Calculated properties

- Ti6CoNi [I4/mmm]: r²SCAN Drude plasma energy ħΩ_p 2.45 eV, root mean square (RMS) electron velocity on the Fermi surface 2.02 ×10⁵ m/s, product of resistivity and mean free path 18.3 ×10⁻¹⁶ Ω m², ωp,min 2.12 eV, Drude plasma energy (maximum over directions) 2.60 eV, resistivity × MFP along the best axis 16.2 ×10⁻¹⁶ Ω m²
- Y5Zn2Te [I4/mcm]: r²SCAN Drude plasma energy ħΩ_p 1.87 eV, root mean square (RMS) electron velocity on the Fermi surface 2.39 ×10⁵ m/s, product of resistivity and mean free path 37.0 ×10⁻¹⁶ Ω m², ωp,min 1.55 eV, Drude plasma energy (maximum over directions) 2.39 eV, resistivity × MFP along the best axis 23.8 ×10⁻¹⁶ Ω m²
- Mg₂Pd₄AuSb [R3̄m]: r²SCAN Drude plasma energy ħΩ_p 5.36 eV, root mean square (RMS) electron velocity on the Fermi surface 7.16 ×10⁵ m/s, product of resistivity and mean free path 12.7 ×10⁻¹⁶ Ω m², ωp,min 4.38 eV, Drude plasma energy (maximum over directions) 5.79 eV, resistivity × MFP along the best axis 11.2 ×10⁻¹⁶ Ω m²
- La2MgSb2 [P4/mbm]: r²SCAN+rVV10 Drude plasma energy ħΩ_p 1.40 eV, root mean square (RMS) electron velocity on the Fermi surface 4.14 ×10⁵ m/s, product of resistivity and mean free path 110 ×10⁻¹⁶ Ω m², ωp,min 1.33 eV, Drude plasma energy (maximum over directions) 1.53 eV, resistivity × MFP along the best axis 97.4 ×10⁻¹⁶ Ω m²
- SrAu₄Si [Cmcm]: r²SCAN Drude plasma energy ħΩ_p 3.55 eV, root mean square (RMS) electron velocity on the Fermi surface 5.76 ×10⁵ m/s, product of resistivity and mean free path 25.0 ×10⁻¹⁶ Ω m², ωp,min 2.63 eV, Drude plasma energy (maximum over directions) 4.61 eV, resistivity × MFP along the best axis 16.2 ×10⁻¹⁶ Ω m²
- Au₈Zn₂Ge [Cm]: r²SCAN Drude plasma energy ħΩ_p 5.34 eV, root mean square (RMS) electron velocity on the Fermi surface 8.69 ×10⁵ m/s, product of resistivity and mean free path 15.7 ×10⁻¹⁶ Ω m², ωp,min 4.59 eV, Drude plasma energy (maximum over directions) 5.78 eV, resistivity × MFP along the best axis 13.7 ×10⁻¹⁶ Ω m²
- MgZr₃Pd₄ [I4/mmm]: r²SCAN Drude plasma energy ħΩ_p 4.45 eV, root mean square (RMS) electron velocity on the Fermi surface 4.22 ×10⁵ m/s, product of resistivity and mean free path 11.1 ×10⁻¹⁶ Ω m², ωp,min 3.95 eV, Drude plasma energy (maximum over directions) 4.69 eV, resistivity × MFP along the best axis 10.1 ×10⁻¹⁶ Ω m²
- HfIrSn [P6̄2m]: r²SCAN Drude plasma energy ħΩ_p 2.97 eV, root mean square (RMS) electron velocity on the Fermi surface 6.24 ×10⁵ m/s, product of resistivity and mean free path 36.5 ×10⁻¹⁶ Ω m², ωp,min 0.84 eV, Drude plasma energy (maximum over directions) 5.00 eV, resistivity × MFP along the best axis 13.3 ×10⁻¹⁶ Ω m²
- Ca₄Te₃ [R3̄m]: r²SCAN+rVV10 Drude plasma energy ħΩ_p 1.12 eV, root mean square (RMS) electron velocity on the Fermi surface 3.46 ×10⁵ m/s, product of resistivity and mean free path 140 ×10⁻¹⁶ Ω m², ωp,min 0.66 eV, Drude plasma energy (maximum over directions) 1.30 eV, resistivity × MFP along the best axis 105 ×10⁻¹⁶ Ω m²
- Ca2LaMg2 [Cmcm]: r²SCAN Drude plasma energy ħΩ_p 2.25 eV, root mean square (RMS) electron velocity on the Fermi surface 2.95 ×10⁵ m/s, product of resistivity and mean free path 31.2 ×10⁻¹⁶ Ω m², ωp,min 1.38 eV, Drude plasma energy (maximum over directions) 2.89 eV, resistivity × MFP along the best axis 20.3 ×10⁻¹⁶ Ω m²
- Rb3U3NpS8 [R-3m]: r²SCAN+rVV10 Drude plasma energy ħΩ_p 1.33 eV, root mean square (RMS) electron velocity on the Fermi surface 2.94 ×10⁵ m/s, product of resistivity and mean free path 82.7 ×10⁻¹⁶ Ω m², ωp,min 0.10 eV, Drude plasma energy (maximum over directions) 1.62 eV, resistivity × MFP along the best axis 55.3 ×10⁻¹⁶ Ω m²
- Sc₈GeAs₅ [I4̄]: r²SCAN Drude plasma energy ħΩ_p 1.70 eV, root mean square (RMS) electron velocity on the Fermi surface 1.84 ×10⁵ m/s, product of resistivity and mean free path 35.3 ×10⁻¹⁶ Ω m², ωp,min 1.69 eV, Drude plasma energy (maximum over directions) 1.73 eV, resistivity × MFP along the best axis 34.9 ×10⁻¹⁶ Ω m²
- HfNiPdIn [F4̄3m]: r²SCAN Drude plasma energy ħΩ_p 4.53 eV, root mean square (RMS) electron velocity on the Fermi surface 4.58 ×10⁵ m/s, product of resistivity and mean free path 11.4 ×10⁻¹⁶ Ω m²
- NaPd₄As₃ [Imm2]: r²SCAN Drude plasma energy ħΩ_p 4.01 eV, root mean square (RMS) electron velocity on the Fermi surface 5.07 ×10⁵ m/s, product of resistivity and mean free path 16.3 ×10⁻¹⁶ Ω m², ωp,min 3.37 eV, Drude plasma energy (maximum over directions) 4.59 eV, resistivity × MFP along the best axis 12.6 ×10⁻¹⁶ Ω m²
- Hf₅Fe₄Ru [P4/mmm]: r²SCAN Drude plasma energy ħΩ_p 3.24 eV, root mean square (RMS) electron velocity on the Fermi surface 5.00 ×10⁵ m/s, product of resistivity and mean free path 25.0 ×10⁻¹⁶ Ω m², ωp,min 2.34 eV, Drude plasma energy (maximum over directions) 3.60 eV, resistivity × MFP along the best axis 20.2 ×10⁻¹⁶ Ω m²
- Y₃RhTe [P2₁/m]: r²SCAN+rVV10 Drude plasma energy ħΩ_p 2.25 eV, root mean square (RMS) electron velocity on the Fermi surface 2.94 ×10⁵ m/s, product of resistivity and mean free path 31.0 ×10⁻¹⁶ Ω m², ωp,min 1.86 eV, Drude plasma energy (maximum over directions) 2.64 eV, resistivity × MFP along the best axis 23.9 ×10⁻¹⁶ Ω m²
- MgNi6In6 [Immm]: r²SCAN Drude plasma energy ħΩ_p 4.08 eV, root mean square (RMS) electron velocity on the Fermi surface 5.13 ×10⁵ m/s, product of resistivity and mean free path 16.9 ×10⁻¹⁶ Ω m², ωp,min 2.99 eV, Drude plasma energy (maximum over directions) 5.49 eV, resistivity × MFP along the best axis 10.2 ×10⁻¹⁶ Ω m²
- Mg8Ir2Ag [C2/m]: r²SCAN Drude plasma energy ħΩ_p 4.74 eV, root mean square (RMS) electron velocity on the Fermi surface 6.91 ×10⁵ m/s, product of resistivity and mean free path 16.1 ×10⁻¹⁶ Ω m², ωp,min 4.42 eV, Drude plasma energy (maximum over directions) 5.05 eV, resistivity × MFP along the best axis 14.1 ×10⁻¹⁶ Ω m²
- Tm3Fe4Ge4 [Immm]: r²SCAN Drude plasma energy ħΩ_p 1.72 eV, root mean square (RMS) electron velocity on the Fermi surface 1.84 ×10⁵ m/s, product of resistivity and mean free path 33.8 ×10⁻¹⁶ Ω m², ωp,min 1.36 eV, Drude plasma energy (maximum over directions) 2.04 eV, resistivity × MFP along the best axis 26.4 ×10⁻¹⁶ Ω m²
- Zr₂MoPd [P4/mmm]: r²SCAN Drude plasma energy ħΩ_p 4.25 eV, root mean square (RMS) electron velocity on the Fermi surface 4.56 ×10⁵ m/s, product of resistivity and mean free path 13.9 ×10⁻¹⁶ Ω m², ωp,min 4.07 eV, Drude plasma energy (maximum over directions) 4.34 eV, resistivity × MFP along the best axis 12.7 ×10⁻¹⁶ Ω m²
- CaSc₂Pd₄Zn [R3̄m]: r²SCAN Drude plasma energy ħΩ_p 4.84 eV, root mean square (RMS) electron velocity on the Fermi surface 5.64 ×10⁵ m/s, product of resistivity and mean free path 12.4 ×10⁻¹⁶ Ω m², ωp,min 4.62 eV, Drude plasma energy (maximum over directions) 4.94 eV, resistivity × MFP along the best axis 11.8 ×10⁻¹⁶ Ω m²
- CaLaNi₂Ga₄ [Amm2]: r²SCAN Drude plasma energy ħΩ_p 3.82 eV, root mean square (RMS) electron velocity on the Fermi surface 4.47 ×10⁵ m/s, product of resistivity and mean free path 16.0 ×10⁻¹⁶ Ω m², ωp,min 3.28 eV, Drude plasma energy (maximum over directions) 4.45 eV, resistivity × MFP along the best axis 12.3 ×10⁻¹⁶ Ω m²
- Sc2NiSi [P21/m]: r²SCAN Drude plasma energy ħΩ_p 1.88 eV, root mean square (RMS) electron velocity on the Fermi surface 3.65 ×10⁵ m/s, product of resistivity and mean free path 54.8 ×10⁻¹⁶ Ω m², ωp,min 0.84 eV, Drude plasma energy (maximum over directions) 2.79 eV, resistivity × MFP along the best axis 27.7 ×10⁻¹⁶ Ω m²
- La₂Ni₂Pt₅In [P4/mbm]: r²SCAN Drude plasma energy ħΩ_p 2.63 eV, root mean square (RMS) electron velocity on the Fermi surface 2.51 ×10⁵ m/s, product of resistivity and mean free path 21.8 ×10⁻¹⁶ Ω m², ωp,min 2.48 eV, Drude plasma energy (maximum over directions) 2.90 eV, resistivity × MFP along the best axis 17.4 ×10⁻¹⁶ Ω m²
- Y₆InAs₂Te₃ [C2/m]: r²SCAN+rVV10 Drude plasma energy ħΩ_p 2.76 eV, root mean square (RMS) electron velocity on the Fermi surface 5.07 ×10⁵ m/s, product of resistivity and mean free path 35.4 ×10⁻¹⁶ Ω m², ωp,min 2.38 eV, Drude plasma energy (maximum over directions) 2.94 eV, resistivity × MFP along the best axis 31.6 ×10⁻¹⁶ Ω m²
- La₂Pt₉Al₁₆ [Immm]: r²SCAN Drude plasma energy ħΩ_p 3.95 eV, root mean square (RMS) electron velocity on the Fermi surface 6.41 ×10⁵ m/s, product of resistivity and mean free path 21.6 ×10⁻¹⁶ Ω m², ωp,min 2.16 eV, Drude plasma energy (maximum over directions) 5.77 eV, resistivity × MFP along the best axis 10.6 ×10⁻¹⁶ Ω m²
- Zr2CoAl3 [R-3m]: r²SCAN Drude plasma energy ħΩ_p 2.55 eV, root mean square (RMS) electron velocity on the Fermi surface 2.82 ×10⁵ m/s, product of resistivity and mean free path 23.4 ×10⁻¹⁶ Ω m², ωp,min 2.31 eV, Drude plasma energy (maximum over directions) 2.96 eV, resistivity × MFP along the best axis 17.7 ×10⁻¹⁶ Ω m²
- La2GaAl7 [P4mm]: r²SCAN Drude plasma energy ħΩ_p 4.75 eV, root mean square (RMS) electron velocity on the Fermi surface 6.23 ×10⁵ m/s, product of resistivity and mean free path 14.6 ×10⁻¹⁶ Ω m², ωp,min 4.52 eV, Drude plasma energy (maximum over directions) 5.17 eV, resistivity × MFP along the best axis 11.9 ×10⁻¹⁶ Ω m²
- RhZnAl₂ [I4̄m2]: r²SCAN Drude plasma energy ħΩ_p 5.84 eV, root mean square (RMS) electron velocity on the Fermi surface 8.41 ×10⁵ m/s, product of resistivity and mean free path 13.1 ×10⁻¹⁶ Ω m², ωp,min 4.83 eV, Drude plasma energy (maximum over directions) 6.29 eV, resistivity × MFP along the best axis 11.7 ×10⁻¹⁶ Ω m²
- La₃Pd₄Ge₂Si₂ [Immm]: r²SCAN Drude plasma energy ħΩ_p 3.37 eV, root mean square (RMS) electron velocity on the Fermi surface 3.64 ×10⁵ m/s, product of resistivity and mean free path 17.6 ×10⁻¹⁶ Ω m², ωp,min 2.69 eV, Drude plasma energy (maximum over directions) 3.80 eV, resistivity × MFP along the best axis 13.6 ×10⁻¹⁶ Ω m²
- AgNiCo4S8 [F-43m]: r²SCAN Drude plasma energy ħΩ_p 1.27 eV, root mean square (RMS) electron velocity on the Fermi surface 1.62 ×10⁵ m/s, product of resistivity and mean free path 58.3 ×10⁻¹⁶ Ω m²
- Ba₅Zn₄In [P4/mmm]: r²SCAN Drude plasma energy ħΩ_p 4.09 eV, root mean square (RMS) electron velocity on the Fermi surface 5.75 ×10⁵ m/s, product of resistivity and mean free path 17.6 ×10⁻¹⁶ Ω m², ωp,min 3.67 eV, Drude plasma energy (maximum over directions) 4.28 eV, resistivity × MFP along the best axis 15.6 ×10⁻¹⁶ Ω m²